Simulation summary

Q: What does r2SCAN+rVV10 give for Ba2LaMnTe5 in Cmc21?
A: The formation energy from the elements is -1.55 eV atom⁻¹.

Q: What does r2SCAN meta-GGA give for CoIr4 in I4/m, #87?
A: The formation energy from the elements is 0.01 eV atom⁻¹.

Q: What does r2SCAN meta-GGA give for Fe3Ta2Se8 in Pbam, #55?
A: The formation energy from the elements is -0.60 eV atom⁻¹.

Task: estimate the r2SCAN meta-GGA result for Sc2FeIn8 in P4/mmm, #123.
Answer: formation energy from the elements -0.26 eV atom⁻¹

Task: estimate the r2SCAN+rVV10 result for C31H32BrN3O3 in P1, #1.
Answer: formation energy from the elements -0.10 eV atom⁻¹

Q: What does r2SCAN+U give for RbNpVO6 in C2?
A: The formation energy from the elements is -2.63 eV atom⁻¹.

Task: estimate the r2SCAN meta-GGA result for Ag12Ga3Sn in P4/mmm, #123.
Answer: formation energy from the elements 0.03 eV atom⁻¹

Task: estimate the r2SCAN+rVV10 result for CaSnI4 in P2/m, #10.
Answer: formation energy from the elements -1.19 eV atom⁻¹

Task: estimate the r2SCAN meta-GGA result for SrPdIn3 in I4mm.
Answer: formation energy from the elements -0.59 eV atom⁻¹

Q: What does r2SCAN meta-GGA give for Sc4Pt5In in P4/mmm, #123?
A: The formation energy from the elements is -1.17 eV atom⁻¹.

Task: estimate the r2SCAN meta-GGA result for YSc4Rh5 in P4/mmm, #123.
Answer: formation energy from the elements -1.02 eV atom⁻¹

Q: What does r2SCAN meta-GGA give for CeCdSn2 in P4/mmm?
A: The formation energy from the elements is -0.53 eV atom⁻¹.

Task: estimate the r2SCAN meta-GGA result for Fe2Pd6Cu in Fmmm.
Answer: formation energy from the elements -0.16 eV atom⁻¹

Q: What does r2SCAN meta-GGA give for Li2NpN2 in P-3m1, #164?
A: The formation energy from the elements is -1.10 eV atom⁻¹.

Q: What does r2SCAN+rVV10 give for C16H12I2N4 in P21/c?
A: The formation energy from the elements is 0.11 eV atom⁻¹.

Q: What does r2SCAN meta-GGA give for Sc4RuAl in C2/c, #15?
A: The formation energy from the elements is -0.34 eV atom⁻¹.

Task: estimate the r2SCAN meta-GGA result for CoGe2 in I4/mcm.
Answer: formation energy from the elements 0.06 eV atom⁻¹

Task: estimate the r2SCAN+rVV10 result for FrRb2H3 in P-3m1, #164.
Answer: formation energy from the elements -0.26 eV atom⁻¹

Q: What does r2SCAN meta-GGA give for ScPd3In2 in P4/mmm, #123?
A: The formation energy from the elements is -0.72 eV atom⁻¹.

Q: What does r2SCAN meta-GGA give for HfPd6Ge in Cmmm, #65?
A: The formation energy from the elements is -0.60 eV atom⁻¹.

Q: What does r2SCAN+rVV10 give for Tl3Nd2HoS6 in C2/m, #12?
A: The formation energy from the elements is -1.70 eV atom⁻¹.

Q: What does r2SCAN meta-GGA give for Au2Zn4Sn in P42/mnm, #136?
A: The formation energy from the elements is -0.07 eV atom⁻¹.

Task: estimate the r2SCAN meta-GGA result for V3Pd6Pt2 in P-1, #2.
Answer: formation energy from the elements -0.31 eV atom⁻¹

Task: estimate the r2SCAN+rVV10 result for Ru2TeSe3 in Pm.
Answer: formation energy from the elements -0.37 eV atom⁻¹

Q: What does r2SCAN+rVV10 give for FrMgSb in P4/nmm?
A: The formation energy from the elements is -0.71 eV atom⁻¹.

Q: What does r2SCAN meta-GGA give for Hf4ZrC5 in I4/m, #87?
A: The formation energy from the elements is -1.07 eV atom⁻¹.

Task: estimate the r2SCAN+rVV10 result for Tl2ZrI8 in C2/m, #12.
Answer: formation energy from the elements -0.69 eV atom⁻¹

Q: What does r2SCAN+rVV10 give for C11H15N5O3 in P-1, #2?
A: The formation energy from the elements is -0.31 eV atom⁻¹.

Q: What does r2SCAN+rVV10 give for SrAg2AuBr8 in P2/m, #10?
A: The formation energy from the elements is -0.74 eV atom⁻¹.

Q: What does r2SCAN+U give for Ba3LaMn2O8 in Amm2, #38?
A: The formation energy from the elements is -2.83 eV atom⁻¹.

Task: estimate the r2SCAN meta-GGA result for Y2Pt5Cu2Ga in P4/mbm, #127.
Answer: formation energy from the elements -0.87 eV atom⁻¹

Q: What does r2SCAN meta-GGA give for CuAg2Zn8 in C2/m, #12?
A: The formation energy from the elements is -0.02 eV atom⁻¹.